| compound | space group | system | functional | remark | result |
|---|---|---|---|---|---|
| ZrCoBi | F-43m | +1.5% uniaxial strain along [110], other dimensions held | WC | - | calculated min. direct gap 1.693 eV |
| B2AsSb | P3m1 | -2.4% (0001) biaxial strain | PW91 | - | softest optical mode frequency at q = 0 (negative if unstable) 106.9 cm^-1 |
| CsO | Immm | -1% (100) biaxial strain | PBEsol | - | strain energy per atom 0.960 meV per atom; mean in-plane stress σ∥ (positive = tensile) -0.488 GPa |
| bulk Janus 3R-MoSSe | - | -1% uniaxial deformation along [11-20] | HSE06@PBE | - | calculated min. direct gap 2.212 eV |
| ZnIn2Se4 | Aem2 | +2.4% biaxial strain in the (001) plane, other dimensions held | PBEsol | - | direction-averaged hole mass mh (harmonic mean) 0.299 m0; strain energy per atom 6.424 meV per atom; mean in-plane stress σ∥ (positive = tensile) 1.595 GPa |
| Ag9CuIn2Sn4 | Cm | +3% uniaxial deformation along [100] | PBEsol | - | maximum first-shell bond length around copper 3.484 Å; mean strain normal to the load axis -1.003 % |
| ordered In0.5Ga0.5Se | - | nanosheet, +0.8% in-plane uniaxial strain perpendicular to the shortest lattice vector | PBE | - | softest optical mode frequency at q = 0 (negative if unstable) 44.30 cm^-1 |
| Ag2CuSn | P21/m | +0.5% uniaxial deformation along [001] | PBEsol | - | length of lattice vector a 4.872 Å; unit-cell edge length b 4.564 Å; lattice parameter c 6.041 Å; ρ 9.839 g/cc; mean nearest-neighbour distance 2.739 Å; shortest Cu–neighbor distance in the first coordination shell 2.696 Å |
| ordered Mo0.5W0.5S2 | P-6m2 | -2% (0001) biaxial strain | optB88-vdW | without LO-TO splitting | ω_max(Γ) 460 cm^-1 |
| InGa3P4 | R3m | +2.4% uniaxial strain along [1-100] | revTPSS | - | calculated electronic band gap 0.84 eV |
| Cs2PdI2F4 | C2/m | +1.2% (010) biaxial strain | HSE06@PBE | - | calculated electronic band gap 1.43 eV |
| Cd8S3Se3Te2 | P4mm | - | revTPSS | - | D(E) averaged from about 0.4 eV below to about 0.4 eV above EF 0.142 states/eV per atom |